Boltzmann equation in r2SCAN gives MgCa3Te4 [R-3m, No. 166] (temperature: 500) a mean κ_lat at T = 500 K obtained by solving the phonon Boltzmann equation with r2SCAN force constants of 1.89 W/m-K, a r2SCAN BTE phonon thermal conductivity κph in the direction of poorest heat conduction at 500 K of 1.77 W/m-K, a max/min LTC anisotropy at 500 K (DFT-r2SCAN + BTE) of 1.21, a mean fractional phonon linewidth at T = 500 K from r²SCAN Boltzmann transport calculations of 6.89 % and a r2SCAN BTE coherent share of κ_lat at 500 K of 13.44 %.